near-interface oxygen vacancy in a-HfO2/a-In3GaZn2O8, 3.4 Å from interface 1 in a-HfO2, coordinated by 3 Hf / HISS (remark: one site in one model; one charge is only metastable; not converged with the cell's size; the same calculation in HSE06 missed its lab check) / transition level above valence band of amorphous In3GaZn2O8 (+1/0): 3.74 eV
interstitial-type H defect near the boundary of non-crystalline Al2O3 on non-crystalline In3GaZn2O8, site in a-In3GaZn2O8 at 2.8 Å from interface no. 1, bound to 1 O in the +1 state and to 1 In plus 1 Zn in the -1 state / TASK (remark: one site in one model; one charge is only metastable; its depth differs with its charge; the same calculation in HSE06 missed its lab check) / transition level above valence band of amorphous In3GaZn2O8 (+1/0): 4.23 eV